Simulation summary

1. orthorhombic CaPrCrO₄ (space group #36): r2SCAN+U maximum longitudinal piezoelectric coefficient d_33 1.7 pC/N, piezoelectric coefficient e_33 along the direction of its maximum 0.36 C m⁻², maximum effective transverse piezoelectric coefficient e31,f 0.21 C m⁻², d_h 1.5 pC/N, lowest eigenvalue of the piezoelectric strain tensor d_3jk (field along polar axis 3) -0.4 pC/N, maximum shear-mode piezoelectric charge coefficient 1.5 pC/N